Simulation summary

Within PBEsol on HSE06 geometries, a F–Sn defect pair (Fᵢ–Sn(Ga)) in InGaZnO₄ in P2/m, #10 (Ga and Zn ordered in rows, charge +1, spin 1/2, about Cs symmetry, nucleus: Ga with 4 O at 1.81 to 1.86 Å, 1.81 Å from the atom with the most spin) (remark: the isotropic part lacks core polarization) is found to have an isotropic ⁶⁹Ga hyperfine coupling a of -48.3 MHz and an axial ⁶⁹Ga hyperfine coupling b (A∥ = a + 2b) of 1.56 MHz.

Zn on Ga's site in β-Ga2O3 in C2/m (charge 0, spin 1/2, on the Ga site with 4 O at a mean 1.84 Å, about Cs symmetry, nucleus: Ga with 6 O at 1.88 to 2.10 Å, 4.35 Å from the atom with the most spin, mean of 2 alike) was studied in r2SCAN on HSE06 geometries (remark: the isotropic part lacks core polarization; in a test radical the isotropic part was over 25% off the all-electron value), where its isotropic ⁶⁹Ga hyperfine coupling a equals -6.51 MHz and its axial ⁶⁹Ga hyperfine coupling b (A∥ = a + 2b) equals 0.59 MHz.

Within PBEsol on HSE06 geometries, a vacancy–Fe defect pair (VN–FeGa) in GaN (charge +3, spin 5/2, about C3v symmetry, nucleus: Ga with 4 N at 1.93 to 2.08 Å, 4.41 Å from the atom with the most spin) (remark: the isotropic part lacks core polarization) is found to have an isotropic ⁶⁹Ga hyperfine coupling a of 13.2 MHz and an axial ⁶⁹Ga hyperfine coupling b (A∥ = a + 2b) of 2.52 MHz.